Relaxed structures from a DFT study of an As dangling bond (backed by one As, one Ga and one In) near the interface of Al2O3 on As-terminated In0.5Ga0.5As(001)

They can include metastable forms and reference structures, such as a clean host or a free molecule. Learned potentials proposed many of the starting structures, and made any amorphous part.

A reaction's end (Al58As56Ga24H7In24NO81), relaxed in r2SCAN:
251
Lattice="11.849 0 0 0 11.7451 0 -0.5169 -0.4714 31.2563" pbc="T T T"
As 0.941 0.742 0.234
As 7.954 2.088 0.246
As 4.141 4.69 0.2
As 8.126 7.732 0.257
As 10.645 4.808 0.379
H 5.247 5.713 0.411
As 0.663 6.48 0.469
As 3.486 9.357 0.646
As 9.611 9.693 0.639
In 11.802 2.749 1.571
In 5.807 8.707 1.558
Ga 2.658 11.465 1.613
Ga 8.532 -0.005 1.742
In 5.726 2.925 1.688
Ga 9.013 5.918 1.847
Ga 2.618 5.696 1.888
In 11.702 8.585 1.874
As 4.117 1.286 3.02
As 10.091 1.368 3.113
As 7.395 4.399 3.112
As 4.189 7.167 3.17
As 7.269 10.156 3.211
As 1.425 4.099 3.298
As 1.399 10.11 3.299
As 10.145 7.26 3.506
Ga 8.694 2.807 4.575
In 5.666 11.638 4.643
Ga 2.854 2.7 4.675
In 5.717 5.694 4.687
Ga 2.816 8.612 4.664
In 11.591 11.59 4.666
In 11.724 5.621 4.777
Ga 8.662 8.722 4.765
As 1.433 1.259 6.123
As 7.336 1.33 6.079
As 4.138 10.115 6.137
As 4.182 4.17 6.163
As 10.032 4.196 6.157
As 1.47 7.153 6.162
As 7.297 7.194 6.159
As 10.052 10.145 6.204
In 5.775 2.733 7.646
In 11.682 2.736 7.592
Ga 2.805 5.663 7.597
Ga 8.681 5.712 7.598
In 11.681 8.616 7.613
In 5.726 8.664 7.642
Ga 2.771 11.543 7.617
Ga 8.68 11.62 7.598
As 4.158 1.251 9.091
As 10.072 1.287 9.065
As 1.419 4.224 9.058
As 7.343 4.246 9.097
As 4.146 7.129 9.066
As 10.059 7.155 9.077
As 1.426 10.078 9.098
As 7.347 10.139 9.08
Ga 2.786 2.749 10.507
Ga 8.732 2.769 10.519
In 11.632 5.647 10.54
Ga 2.784 8.564 10.539
Ga 8.705 8.657 10.54
In 11.661 11.555 10.538
In 5.713 5.685 10.577
In 5.769 11.563 10.601
As 1.397 1.325 11.969
As 7.381 1.352 12.021
As 10.089 4.147 12.05
As 4.131 4.171 12.035
As 1.378 7.107 11.997
As 7.333 7.167 11.996
As 4.206 9.988 11.987
As 10.08 10.109 12.031
Ga 2.809 11.534 13.271
Ga 8.671 5.649 13.406
Ga 8.774 -0.078 13.482
In 5.799 2.787 13.549
Ga 2.682 5.59 13.462
In -0.186 8.594 13.482
In -0.16 2.707 13.593
In 5.791 8.579 13.587
As 4.146 1.182 14.775
As 1.437 10.195 14.768
As 4.06 7.01 14.886
As 9.995 7.075 14.873
As 7.447 10.207 14.904
As 1.405 4.15 15.128
As 7.322 4.352 15.052
As 10.133 1.27 15.157
Ga 2.892 8.775 16.139
Ga 8.804 8.697 16.336
Ga 2.793 2.427 16.416
In 5.632 11.48 16.354
Ga 8.685 2.858 16.475
In 11.495 5.625 16.463
In 5.533 5.639 16.601
In -0.043 11.448 16.6
As 0.857 7.797 17.397
As 6.575 7.926 17.507
H 8.405 0.264 17.759
As 2.137 0.503 17.816
As 7.298 1.3 17.781
As 4.526 3.446 17.789
As 4.623 9.53 17.797
As 10.769 9.351 17.894
As 9.891 4.439 18.221
H 2.492 8.043 19.137
N 1.607 7.535 19.204
Al 2.938 3.995 19.423
H 10.8 7.143 19.357
O 9.618 -0.283 19.729
O 1.307 4.641 19.664
Al -0.223 3.714 19.83
O 6.801 5.92 19.805
H 1.026 8.17 19.755
H 11.136 6.738 19.89
Al 6.866 7.884 19.919
O -0.021 1.934 19.955
Al 8.55 5.728 19.952
Al 1.567 1.055 20.097
Al 7.458 1.757 20.206
O 6.896 9.667 20.17
O 4.549 0.396 20.304
O 3.745 5.301 20.406
O 8.671 7.51 20.434
Al 10.389 1.026 20.493
O 9.134 2.323 20.514
Al 8.325 10.674 20.52
O 2.718 2.528 20.629
Al 4.493 2.03 20.688
O 6.107 2.834 20.679
Al 5.642 10.885 20.699
Al 2.003 6.069 20.778
Al 5.395 5.802 20.855
O 7.155 0.192 21.004
O 5.424 7.569 21.104
O 1.171 -0.11 21.324
O 11.117 3.9 21.555
O 8.7 4.976 21.573
O 0.336 6.467 21.634
O 2.632 7.589 21.564
Al 9.842 8.249 21.658
O -0.304 8.922 21.88
O 9.118 9.873 21.884
Al 9.325 3.35 21.992
Al 4.149 8.356 22.086
O 4.722 10.085 22.051
O 10.513 0.735 22.269
O 1.999 4.842 22.327
O 4.402 2.719 22.447
Al 6.164 3.377 22.433
O 6.197 5.179 22.377
Al 0.646 10.428 22.42
Al 1.071 7.863 22.519
O 7.777 2.584 22.621
Al 0.228 5 22.581
Al 2.701 3.292 22.651
Al 7.904 5.935 22.897
O 9.291 7.173 22.985
O 1.882 9.432 23.159
Al 9.726 10.856 23.23
Al 11.419 1.873 23.308
O 1.224 2.535 23.266
O 10.082 2.998 23.646
Al 4.776 11.025 23.609
O 5.871 0.79 23.735
O 4.124 7.772 23.788
O 11.392 10.764 23.854
O 8.46 0.047 24.001
Al 7.463 1.508 23.992
O 3.515 0.566 24.117
O 7.099 7.096 24.225
O 1.242 7.273 24.187
O 6.102 3.197 24.286
O -0.387 5.155 24.28
Al 4.618 2 24.406
O 8.314 4.88 24.355
O 6.124 10.053 24.386
O 9.046 9.462 24.53
O 3.222 3.373 24.58
Al 8.82 7.735 24.618
Al 2.586 8.583 24.628
Al 5.421 7.224 24.825
Al 9.963 4.306 24.857
O 3.762 10.021 24.884
O 0.01 1.449 24.985
Al 7.709 10.479 24.968
Al 6.695 4.646 25.101
Al 1.544 2.477 25.163
O 5.15 5.517 25.291
Al -0.115 -0.229 25.408
Al 0.851 5.969 25.376
Al 3.009 -0.237 25.681
O 7.885 1.692 25.792
Al 3.637 4.652 25.81
O 2.54 5.955 25.98
O 9.588 6.99 25.955
Al 5.312 9.9 26.012
O 1.359 10.796 25.975
O 4.931 2.026 26.242
O 1.006 3.817 26.186
O 2.449 1.384 26.261
O 5.349 8.14 26.346
O 9.871 3.478 26.418
O 2.252 8.491 26.379
O 10.329 0.088 26.481
Al 9.51 1.699 26.592
O 7.107 10.314 26.607
O 6.841 4.107 26.747
Al 6.549 2.349 26.76
O 0.322 6.687 26.941
O 4.412 11.178 26.893
Al 10.622 7.562 27.224
O 11.153 9.271 27.264
Al 1.143 9.599 27.377
Al 3.502 2.069 27.529
O 3.509 3.886 27.454
Al 2.172 7.021 27.499
Al 1.131 3.708 27.951
Al 10.618 10.847 27.984
Al 5.227 7.658 28.076
Al 9.706 3.743 28.279
Al 6.772 4.869 28.339
O 3.855 6.57 28.291
Al 7.677 10.06 28.271
O 6.887 2.042 28.426
O 9.37 1.974 28.36
O 6.603 6.602 28.421
O 8.372 8.505 28.392
O 0.451 11.155 28.394
O 1.834 2.162 28.595
O 11.369 4.15 28.635
O 8.481 4.943 28.744
O 1.713 5.317 28.71
O 1.76 8.469 28.7
O 9.045 11.152 28.714
Al 4.743 11.255 28.66
O 10.342 6.801 28.826
O 4.704 9.202 28.793
O 4.442 1.376 28.906
Al 3.634 4.921 28.984
O 6.537 11.21 29.03
Al 8.446 6.89 29.085
Al 7.999 0.842 29.209
O 5.435 4.129 29.209
O 2.964 11.067 29.19
Al -0.065 5.78 29.3
Al 1.543 0.494 29.353
Al 3.059 9.303 29.602
Al 5.665 2.387 29.707
H 9.516 9.426 30.465

A reaction's end (Al58As56Ga24H7In24NO81), relaxed in r2SCAN:
251
Lattice="11.849 0 0 0 11.7451 0 -0.5169 -0.4714 31.2563" pbc="T T T"
As 0.922 0.711 0.224
As 4.135 4.7 0.199
As 7.962 2.089 0.255
As 8.115 7.721 0.272
As 10.637 4.805 0.404
H 5.242 5.723 0.409
As 0.659 6.476 0.497
As 3.473 9.328 0.622
As 9.604 9.68 0.647
In 11.802 2.732 1.563
In 5.792 8.7 1.556
Ga 2.648 11.438 1.595
Ga 8.526 -0.007 1.738
In 5.717 2.923 1.678
Ga 2.619 5.693 1.896
Ga 9.002 5.909 1.865
In 11.689 8.581 1.89
As 4.107 1.277 2.996
As 10.088 1.361 3.106
As 7.383 4.392 3.111
As 4.186 7.164 3.173
As 7.26 10.154 3.199
As 1.423 4.087 3.289
As 1.399 10.104 3.296
As 10.136 7.255 3.515
Ga 8.69 2.804 4.565
In 5.661 11.642 4.624
Ga 2.854 2.692 4.661
In 5.714 5.693 4.686
Ga 2.814 8.61 4.662
In 11.592 11.59 4.658
In 11.725 5.613 4.767
Ga 8.654 8.726 4.758
As 1.432 1.26 6.109
As 7.329 1.332 6.064
As 4.175 4.168 6.15
As 10.028 4.196 6.141
As 1.464 7.153 6.15
As 7.291 7.2 6.148
As 4.137 10.121 6.119
As 10.047 10.15 6.19
In 5.773 2.739 7.631
In 11.683 2.743 7.573
Ga 2.801 5.666 7.581
Ga 8.68 5.719 7.578
In 11.677 8.623 7.596
In 5.724 8.674 7.626
Ga 2.773 11.548 7.598
Ga 8.677 11.628 7.581
As 10.071 1.298 9.041
As 1.417 4.23 9.039
As 4.141 7.143 9.04
As 4.154 1.258 9.071
As 7.34 4.259 9.072
As 10.053 7.164 9.055
As 1.427 10.088 9.072
As 7.342 10.151 9.061
Ga 2.786 2.757 10.487
Ga 8.734 2.785 10.488
In 5.711 5.705 10.545
In 11.631 5.661 10.514
Ga 2.782 8.578 10.514
Ga 8.704 8.672 10.515
In 11.674 11.577 10.507
In 5.766 11.577 10.581
As 1.391 1.35 11.955
As 7.385 1.371 11.986
As 4.134 4.189 11.998
As 10.086 4.164 12.018
As 1.381 7.118 11.964
As 7.325 7.188 11.968
As 4.192 10.013 11.962
As 10.098 10.125 11.986
Ga 2.801 -0.188 13.258
Ga 8.804 -0.051 13.423
Ga 2.68 5.597 13.426
Ga 8.667 5.667 13.367
In -0.18 8.607 13.446
In 5.808 2.816 13.508
In -0.161 2.748 13.578
In 5.779 8.606 13.553
As 4.14 1.237 14.736
As 1.418 10.214 14.747
As 4.039 7.031 14.838
As 9.992 7.094 14.819
As 7.48 10.231 14.818
As 7.333 4.375 15.022
As 10.133 1.303 15.127
As 1.395 4.201 15.113
Ga 2.896 8.805 16.102
In 5.713 -0.181 16.234
Ga 8.823 8.729 16.263
Ga 2.797 2.486 16.391
In 11.526 5.742 16.45
Ga 8.704 2.901 16.46
In 5.536 5.684 16.532
In -0.077 11.464 16.579
As 0.795 7.932 17.423
As 6.649 7.928 17.449
As 4.757 9.555 17.566
As 4.545 3.52 17.738
H 8.432 0.313 17.758
As 2.122 0.535 17.753
As 7.318 1.344 17.772
As 10.674 9.407 17.884
As 9.947 4.533 18.243
H 1.101 7.578 18.873
Al 2.987 3.951 19.424
H 3.707 9.702 19.495
O 9.669 -0.246 19.718
O 1.367 4.641 19.76
O -0.033 1.975 19.938
Al -0.217 3.76 19.865
O 6.811 5.958 19.85
Al 6.843 7.902 19.888
H 2.31 9.037 19.934
Al 1.531 1.081 20.023
Al 8.569 5.751 19.97
Al 7.449 1.773 20.205
O 6.938 9.687 20.155
O 4.634 0.353 20.315
N 3.105 9.538 20.32
O 8.734 7.52 20.397
Al 10.385 1.074 20.506
O 9.114 2.353 20.527
O 2.738 2.452 20.54
Al 8.391 10.674 20.485
O 3.774 5.135 20.58
H 2.766 10.454 20.607
O 6.075 2.8 20.723
Al 4.474 1.967 20.759
Al 5.769 10.919 20.82
Al 5.386 5.842 20.899
O 7.257 0.208 21.038
O 5.336 7.615 21.005
Al 2.058 5.76 21.081
O 1.167 -0.128 21.242
O 2.543 7.363 21.52
O 11.107 3.831 21.606
O 8.708 4.987 21.595
O 0.268 6.36 21.636
Al 9.84 8.238 21.651
O -0.307 8.899 21.834
Al 3.953 8.518 21.851
O 9.139 9.873 21.872
Al 9.303 3.351 22.021
O 4.886 10.132 22.146
O 10.5 0.757 22.281
O 6.193 5.185 22.399
Al 1.029 7.811 22.412
Al 0.647 10.409 22.359
O 4.355 2.677 22.488
Al 6.133 3.375 22.464
O 1.887 4.707 22.536
O 7.766 2.611 22.663
Al 0.096 4.974 22.665
Al 2.684 3.202 22.862
Al 7.889 5.935 22.912
O 9.275 7.179 22.991
O 1.962 9.402 22.978
Al 9.725 10.84 23.229
Al 11.37 1.857 23.375
O 1.23 2.351 23.374
O 10.067 3.03 23.697
O 4.074 7.805 23.652
Al 4.839 11.024 23.673
O 5.907 0.807 23.761
O 11.416 10.745 23.813
O 8.5 0.05 24.042
Al 7.498 1.505 24.013
O 1.171 7.356 24.125
O 3.556 0.548 24.168
O 7.066 7.107 24.203
O 6.056 3.222 24.309
O 8.274 4.896 24.388
O 11.403 5.188 24.359
Al 4.645 1.976 24.469
Al 2.6 8.592 24.543
O 9.063 9.462 24.535
O 6.171 10.088 24.473
Al 8.789 7.738 24.623
O 3.207 3.315 24.656
Al 5.352 7.251 24.719
Al 9.906 4.328 24.927
O 3.774 9.997 24.888
Al 7.761 10.493 25.047
O -0.125 1.417 25.079
Al 6.633 4.685 25.107
Al 1.477 2.368 25.273
O 5.075 5.544 25.256
Al 0.77 6.132 25.34
Al -0.164 -0.297 25.416
Al 3.023 -0.285 25.703
O 7.905 1.702 25.806
Al 3.587 4.652 25.822
O 2.427 5.904 25.942
O 1.344 10.752 25.928
O 9.55 6.995 25.968
Al 5.339 9.869 26.053
O 2.446 1.304 26.325
O 4.948 1.991 26.286
O 0.95 3.667 26.284
O 5.33 8.103 26.299
O 2.237 8.446 26.313
O 10.275 0.003 26.5
O 9.838 3.484 26.469
Al 9.553 1.678 26.592
O 6.795 4.128 26.748
O 7.149 10.262 26.675
Al 6.567 2.359 26.773
O 0.274 6.73 26.939
O 4.429 11.144 26.912
Al 10.554 7.57 27.271
O 11.144 9.259 27.285
Al 1.138 9.558 27.335
O 3.511 3.873 27.457
Al 2.142 6.995 27.475
Al 3.509 2.054 27.559
Al 1.102 3.659 28.014
Al 5.211 7.622 28.027
Al 10.629 10.828 28.025
O 3.837 6.533 28.233
Al 9.693 3.711 28.322
Al 6.756 4.867 28.348
Al 7.71 10.018 28.336
O 9.401 1.928 28.37
O 6.918 2.042 28.437
O 6.599 6.602 28.424
O 8.443 8.466 28.407
O 0.479 11.144 28.37
O 1.868 2.144 28.654
O 11.352 4.109 28.708
O 1.686 5.304 28.711
O 1.783 8.459 28.658
Al 4.767 11.247 28.676
O 8.459 4.913 28.773
O 4.719 9.163 28.769
O 9.068 11.118 28.787
O 4.47 1.36 28.922
O 10.336 6.754 28.856
Al 3.62 4.905 28.98
Al 8.444 6.855 29.124
O 6.556 11.186 29.063
Al 8.021 0.825 29.224
O 5.43 4.116 29.221
O 2.994 11.05 29.208
Al -0.079 5.746 29.345
Al 1.562 0.463 29.364
Al 3.077 9.28 29.578
Al 5.688 2.379 29.715
H 9.532 9.39 30.479

A reaction's end (Al58As56Ga24H7In24NO81), relaxed in r2SCAN:
251
Lattice="11.849 0 0 0 11.7451 0 -0.5169 -0.4714 31.2563" pbc="T T T"
As 0.938 0.741 0.237
As 7.947 2.084 0.248
As 4.137 4.693 0.206
As 8.122 7.732 0.261
As 10.646 4.814 0.386
H 5.244 5.715 0.412
As 0.664 6.485 0.476
As 3.482 9.356 0.649
As 9.607 9.694 0.642
In 11.802 2.751 1.573
In 5.804 8.71 1.56
Ga 2.656 11.466 1.614
Ga 8.529 -0.003 1.744
In 5.725 2.928 1.691
Ga 2.619 5.7 1.895
Ga 9.012 5.922 1.852
In 11.7 8.59 1.879
As 4.116 1.289 3.021
As 10.089 1.371 3.114
As 7.395 4.402 3.115
As 4.189 7.171 3.175
As 7.267 10.159 3.213
As 1.424 4.101 3.301
As 1.399 10.115 3.302
As 10.145 7.264 3.51
Ga 8.695 2.812 4.578
In 5.667 11.643 4.644
Ga 2.855 2.704 4.678
In 5.719 5.7 4.69
Ga 2.816 8.618 4.669
In 11.592 11.596 4.669
In 11.725 5.625 4.78
Ga 8.662 8.727 4.767
As 1.434 1.265 6.126
As 7.336 1.336 6.082
As 4.139 10.122 6.139
As 4.183 4.176 6.165
As 10.033 4.201 6.159
As 1.47 7.158 6.165
As 7.298 7.2 6.162
As 10.052 10.15 6.205
In 5.777 2.74 7.648
In 11.685 2.744 7.595
Ga 2.807 5.669 7.598
Ga 8.683 5.719 7.6
In 11.682 8.623 7.615
In 5.727 8.67 7.644
Ga 2.773 11.551 7.62
Ga 8.681 11.626 7.599
As 4.159 1.26 9.095
As 10.075 1.293 9.065
As 1.424 4.23 9.061
As 7.344 4.254 9.098
As 4.146 7.137 9.067
As 10.061 7.162 9.08
As 1.428 10.085 9.098
As 7.348 10.146 9.082
Ga 2.79 2.758 10.515
Ga 8.736 2.776 10.515
In 11.639 5.657 10.54
Ga 2.785 8.573 10.54
Ga 8.707 8.666 10.541
In 11.666 11.564 10.539
In 5.714 5.695 10.576
In 5.769 11.569 10.602
As 1.4 1.332 11.975
As 7.386 1.358 12.017
As 4.134 4.187 12.041
As 10.098 4.152 12.044
As 1.381 7.117 12.001
As 7.331 7.179 11.996
As 4.202 9.998 11.988
As 10.088 10.116 12.031
Ga 2.806 11.538 13.282
Ga 8.683 5.661 13.388
Ga 8.781 -0.07 13.477
In 5.801 2.789 13.541
Ga 2.687 5.609 13.472
In -0.183 8.601 13.49
In -0.153 2.719 13.599
In 5.787 8.593 13.588
As 4.148 1.192 14.774
As 1.429 10.204 14.789
As 4.056 7.037 14.9
As 9.99 7.081 14.87
As 7.454 10.219 14.894
As 7.348 4.35 15.03
As 1.411 4.164 15.133
As 10.145 1.274 15.159
Ga 2.891 8.804 16.176
In 5.659 -0.237 16.341
Ga 8.793 8.701 16.332
Ga 2.804 2.438 16.421
Ga 8.698 2.865 16.468
In 11.502 5.648 16.462
In 5.572 5.641 16.56
In -0.058 11.443 16.63
As 0.817 7.821 17.422
As 6.59 7.938 17.504
H 8.424 0.288 17.765
As 2.136 0.509 17.817
As 7.312 1.321 17.784
As 4.54 3.461 17.78
As 4.654 9.578 17.805
As 10.727 9.336 17.902
As 9.927 4.468 18.244
H 3.538 6.444 18.173
H 3.776 7.134 18.332
N 1.39 7.542 19.274
Al 2.962 3.973 19.442
H 2.126 8.24 19.381
O 9.622 -0.289 19.738
O 1.327 4.625 19.669
Al -0.21 3.71 19.842
O 6.836 5.925 19.829
H 0.607 7.944 19.791
Al 6.892 7.863 19.915
O -0.019 1.928 19.959
Al 8.592 5.723 19.969
Al 1.567 1.046 20.102
Al 7.452 1.748 20.215
O 6.916 9.638 20.19
O 4.543 0.374 20.325
O 8.757 7.496 20.406
Al 10.388 1.023 20.5
O 9.129 2.316 20.519
O 3.755 5.253 20.463
Al 8.334 10.661 20.529
O 2.722 2.511 20.639
Al 4.487 2 20.731
O 6.093 2.816 20.694
Al 5.641 10.855 20.692
Al 1.975 6.049 20.778
Al 5.407 5.787 20.862
O 7.15 0.174 20.993
O 5.423 7.553 21.095
O 1.173 -0.119 21.327
O 11.117 3.878 21.567
O 8.708 4.967 21.592
O 0.28 6.472 21.611
O 2.62 7.567 21.552
Al 9.857 8.239 21.672
O -0.303 8.925 21.887
O 9.122 9.863 21.895
Al 9.321 3.335 22.001
Al 4.144 8.333 22.08
O 4.721 10.061 22.05
O 10.511 0.733 22.276
O 1.956 4.845 22.337
Al 6.16 3.367 22.445
O 6.203 5.167 22.387
Al 0.65 10.424 22.427
O 4.391 2.714 22.469
Al 1.062 7.852 22.51
O 7.772 2.571 22.626
Al 0.187 5.017 22.582
Al 2.689 3.304 22.663
Al 7.903 5.922 22.912
O 9.279 7.17 22.993
O 1.884 9.415 23.154
Al 9.727 10.85 23.238
Al 11.417 1.873 23.313
O 1.229 2.515 23.275
Al 4.772 11.01 23.606
O 5.865 0.782 23.731
O 10.074 2.99 23.657
O 4.117 7.753 23.783
O 11.394 10.76 23.86
O 8.456 0.039 24.005
Al 7.456 1.498 23.999
O 3.512 0.552 24.118
O 7.092 7.087 24.233
O 1.235 7.254 24.175
O 6.1 3.185 24.295
O 11.441 5.154 24.287
Al 4.609 1.99 24.407
O 8.306 4.87 24.369
O 6.121 10.045 24.389
O 9.044 9.456 24.541
O 3.214 3.373 24.586
Al 8.81 7.73 24.628
Al 2.581 8.567 24.624
Al 5.413 7.214 24.827
Al 9.953 4.296 24.868
O 3.757 10.006 24.884
O -0.001 1.448 24.994
Al 7.705 10.471 24.973
Al 6.687 4.636 25.111
Al 1.537 2.47 25.167
O 5.143 5.507 25.297
Al -0.12 -0.23 25.415
Al 0.844 5.957 25.376
Al 3.005 -0.248 25.681
O 7.878 1.679 25.799
Al 3.631 4.647 25.817
O 2.534 5.95 25.981
O 9.575 6.982 25.964
Al 5.305 9.889 26.013
O 1.353 10.791 25.979
O 4.923 2.017 26.245
O 0.997 3.815 26.186
O 2.444 1.376 26.26
O 5.34 8.13 26.348
O 9.862 3.468 26.428
O 2.239 8.481 26.374
O 10.322 0.078 26.486
Al 9.503 1.688 26.599
O 7.1 10.303 26.611
Al 6.54 2.339 26.764
O 6.833 4.097 26.755
O 0.315 6.679 26.939
O 4.405 11.168 26.894
Al 10.617 7.552 27.229
O 11.145 9.26 27.268
Al 1.135 9.591 27.376
Al 3.494 2.061 27.531
O 3.5 3.878 27.459
Al 2.162 7.014 27.498
Al 1.122 3.701 27.952
Al 10.61 10.835 27.988
Al 5.219 7.649 28.078
Al 9.698 3.733 28.287
Al 6.764 4.86 28.346
O 3.846 6.561 28.292
Al 7.669 10.05 28.275
O 6.879 2.032 28.43
O 9.363 1.963 28.368
O 6.595 6.593 28.427
O 8.365 8.495 28.398
O 0.442 11.146 28.398
O 1.825 2.154 28.594
O 11.362 4.14 28.641
O 1.703 5.308 28.714
O 1.755 8.462 28.698
O 9.037 11.143 28.718
Al 4.736 11.246 28.661
O 8.473 4.933 28.753
O 10.337 6.791 28.83
O 4.697 9.193 28.795
O 4.433 1.368 28.908
Al 3.624 4.914 28.988
O 6.53 11.201 29.033
Al 8.439 6.881 29.09
Al 7.991 0.832 29.213
O 5.426 4.119 29.215
O 2.956 11.059 29.19
Al -0.074 5.768 29.311
Al 1.535 0.486 29.353
Al 3.052 9.296 29.602
Al 5.656 2.377 29.709
H 9.513 9.426 30.468
